Computed values

| Crystal | Space group | System | Theory | Density of states within about 0.2 eV of the Fermi level [states/eV per atom] |
|---|---|---|---|---|
| ScZr2Zn5 | I4/mmm, tetragonal | (1 0 0) surface plane, 8.9-Å-thick slab | DFT-HSE06 | 0.565 |